Calculated properties

laurionite-type BaHIO was studied in DD-r2SCANH, where its theoretical largest eigenvalue gap in the neighborhood of the Fermi level equals 6.532 eV and its theoretical gap between the highest occupied and lowest unoccupied levels equals 6.532 eV.

The Va_O× defect (site 3 of 3) in Ba2LaNbO6 [P2_1/c, No. 14] (simulation box of 40 atoms) was studied in HISS (remark: doubtful: a hybrid seldom loses a moment, so this one has probably kept a false state from its start), where its theoretical largest eigenvalue gap in the neighborhood of the Fermi level equals 4.461 eV, its theoretical gap between the highest occupied and lowest unoccupied levels equals 0.189 eV, its total spin magnetic moment of the cell equals 0.000 μB and its maximum local spin moment equals 0.025 μB.